Simulation summary

compound	space group	system	theory	remark	result
Si	-	carbon–platinum complex (CSi–PtSi), charge 0	DFT (r2SCAN)	such values missed their lab check; one k-point can split like atoms by about 0.3 eV; the frozen core may make Si's shifts 10 to 20% too large	initial-state Si 2p core-level binding energy shift relative to the pristine crystal, averaged over 2 atoms at 2.5 Å from the defect center (lower value of 2 inequivalent site types at that distance) 0.41 eV; Si 2p BE shift vs. defect-free bulk in the initial-state approximation (single atom 2.5 Å from the defect centre, higher-valued of 2 environments at this distance) 0.44 eV; initial-state Si 2p core-level binding-energy shift relative to the perfect crystal (single atom 3.1 Å from the defect center, lower value of the 2 inequivalent sites at that distance) 0.41 eV; initial-state ΔEB(Si 2p) w.r.t. perfect crystal (avg. of 2 atoms at r = 3.1 Å from defect center, higher-valued of 2 site types at this r) 0.47 eV; initial-state Si 2p core-level binding-energy shift relative to the perfect crystal, averaged over 5 atoms 3.8 Å from the defect center 0.00 eV; initial-state Si 2p core-level binding-energy shift relative to the perfect crystal, averaged over 3 atoms 4.5 Å from the defect center -0.14 eV
β-Si₃N₄	#176	titanium at the silicon position (TiSi), charge 0	DFT (r2SCAN)	such values missed their lab check	initial-state Si 2p core-level binding-energy shift relative to the perfect crystal (single atom 3.1 Å from the defect center, lower value of the 2 inequivalent sites at that distance) -0.11 eV; initial-state ΔEB(Si 2p) w.r.t. perfect crystal (avg. of 4 atoms at r = 3.1 Å from defect center, higher-valued of 2 site types at this r) -0.04 eV; initial-state N 1s core-level shift ΔEB with respect to the perfect crystal for the atom at 3.2 Å from the defect centre 0.15 eV; initial-state N 1s core-level shift ΔEB with respect to the perfect crystal for the atom at 3.4 Å from the defect centre 0.07 eV
4H-SiC	-	fluorine–phosphorus complex (FC–PSi), 4H polytype, charge +2, on the C site with 4 Si at 1.89 Å and the Si site with 4 C at 1.89 to 1.90 Å	DFT (r2SCAN)	such values missed their lab check	initial-state Si 2p core-level shift ΔEB with respect to the perfect crystal for the atom at 4.2 Å from the defect centre 0.69 eV
alpha-quartz SiO2	P3221	P on Si's site next to a vacancy of Si, charge -3	DFT (r2SCAN)	such values missed their lab check; an unsure alignment; the frozen core may make Si's shifts 10 to 20% too large	initial-state Si 2p core-level binding-energy shift relative to the perfect crystal (single atom 1.8 Å from the defect center, lower value of the 2 inequivalent sites at that distance) -2.70 eV; Si 2p BE shift vs. defect-free bulk in the initial-state approximation (single atom 1.8 Å from the defect centre, higher-valued of 2 environments at this distance) -2.19 eV; initial-state Si 2p core-level shift ΔEB with respect to the perfect crystal for the atom at 3.5 Å from the defect centre -3.85 eV; initial-state Si 2p core-level shift ΔEB with respect to the perfect crystal for the atom at 4.2 Å from the defect centre -1.97 eV; initial-state Si 2p core-level shift ΔEB with respect to the perfect crystal for the atom at 5.9 Å from the defect centre -3.35 eV